Simulation summary

According to r2SCAN+rVV10, the reaction H* + H* → H2(g) (recombinative desorption) at the two atoms of one dimer (Ge-H and Ge-H) on otherwise clean Si(001)-2×1, with its top two layers of Ge (surface cell area 2.36 nm²) (remark: other bonds change too; the surface rearranged as it relaxed) has a H-H distance at the transition state (a bond that the reaction forms) of 1.11 Å, a Ge-H distance at the transition state (a bond that the reaction breaks, shorter of two) of 1.69 Å, a Ge-H distance at the transition state (a bond that the reaction breaks, longer of two) of 2.02 Å and a lower bound on the transition state's imaginary frequency of 1184 cm-1.
According to r2SCAN+rVV10, the reaction Ge-H* + PH3 → Ge-PH2* + H2 on H-passivated Ge(100)-2×1 with each dimer atom bonded to one H (1.28 nm² surface unit cell) has a H-H distance at the transition state (a bond that the reaction forms) of 0.99 Å, a P-Ge distance at the transition state (a bond that the reaction forms) of 2.74 Å, a Ge-H distance at the transition state (a bond that the reaction breaks) of 1.87 Å, a P-H distance at the transition state (a bond that the reaction breaks) of 1.67 Å and a lower bound on the transition state's imaginary frequency of 1174 cm-1.
According to r2SCAN+rVV10, the reaction H* + H* → H2(g) (recombinative desorption) at the two atoms of the upper terrace's last dimer (Si-H and Si-H) on stepped Si(001)-(2×1) (rebonded SB steps, otherwise clean) (surface cell area 4.73 nm²) (remark: the steps were kept buckled, though a level form with spins is lower in some methods) has a H-H distance at the transition state (a bond that the reaction forms) of 0.95 Å, a Si-H distance at the transition state (a bond that the reaction breaks, shorter of two) of 1.69 Å, a Si-H distance at the transition state (a bond that the reaction breaks, longer of two) of 2.09 Å and a lower bound on the transition state's imaginary frequency of 761 cm-1.
At the r2SCAN+rVV10 level, the reaction CH3* + H* → CH2* + H2(g) (elimination from an adsorbed fragment; the group's H leaves with the other site's H, and its C atom bonds to that site) at two neighbouring atoms of a step's edge (Si-CH3 and Si-H) on otherwise H-covered 4H-SiC(000-1) with bilayer steps (2.62 nm² cell) shows a H-H distance at the transition state (a bond that the reaction forms) of 0.82 Å, a C-Si distance at the transition state (a bond that the reaction forms) of 2.97 Å, a C-H distance at the transition state (a bond that the reaction breaks) of 2.18 Å, a Si-H distance at the transition state (a bond that the reaction breaks) of 2.11 Å and a lower bound on the transition state's imaginary frequency of 700 cm-1.
According to r2SCAN+rVV10, the reaction O-H* + PH3 → O-PH2* + H2 on dried a-SiO2 substrate with strained Si exposed at the surface and free OH at 1.4 groups/nm² (1.45 nm² surface unit cell) (remark: one patch of a glass that a learned potential made; other bonds change too; the slab has a lower form) has a H-H distance at the transition state (a bond that the reaction forms) of 1.01 Å, a P-O distance at the transition state (a bond that the reaction forms) of 2.04 Å, a O-H distance at the transition state (a bond that the reaction breaks) of 1.20 Å, a P-H distance at the transition state (a bond that the reaction breaks) of 1.76 Å and a lower bound on the transition state's imaginary frequency of 1491 cm-1.